DFT results

Crystal	System	Functional	Remark	Result
β-Si3N4(0001) with 6.0 Cl and 6.0 NH per nm²	surface N atom (bonded to 3 Si; 1.7 Å below the surface's top heavy atom; one of 3 alike)	PBEsol ΔSCF on r2SCAN+rVV10 geometries	its lab check passed, but had no case like this	nitrogen 1s ionisation energy referred to the vacuum level and calibrated against one measured line 402.73 eV; N 1s relative binding energy (substrate line set to zero) 0.00 eV
(101) surface of α-cristobalite SiO<sub>2</sub> with a single-silanol density of 4.9 nm⁻²	N atom (in H2MgN; bonded to 2 H and Mg) of the adsorbed product of the step O-Mg(C5H5)* + NH3 → O-Mg(NH2)* + CpH (earlier: MgCp2 binds at O-H and loses Cp as CpH), coverage 0.61 × 10¹⁴ cm⁻²	PBEsol ΔSCF on r2SCAN+rVV10 geometries	its lab check passed, but had no case like this; the product may have lower forms	N 1s core-level binding energy (CLBE, from the surface's pre-adsorption vacuum level, aligned to one measured peak) 402.44 eV